crystal & symmetry & method & formation energy per atom [eV per atom] \\
\hline
UBaNa$_7$P & P4/nmm & r2SCAN & -0.2 \\
LuYB$_2$O$_6$ & R$\bar{3}$ & PBE & -3.1 \\